bare cubic TaN(100), distorted, surface Ta atom (bonded to 5 N, and to N of the adsorbate; 0.1 Å below the adsorbate-free surface's top heavy atom) beside intact adsorbed N2O, coverage 0.65 per nm² | r²SCAN on r²SCAN+rVV10 geometries (remark: the thin slab distorts; the surface is metastable, as it has a lower form; at best metastable, as a reacted form is lower) | Bader charge of Ta (ground state): 2.27 e | Bader charge of Ta (with the core hole, counting its charge): 1.82 e